DFT results

At the r2SCAN meta-GGA level, a (10-10)-oriented surface of wurtzite beryllium monoxide in P63mc shows a γ_surf of 1.57 J/m².

At the HSE06 hybrid DFT level, Al2GeSe in I-42d shows a theoretical band gap of 1.80 eV.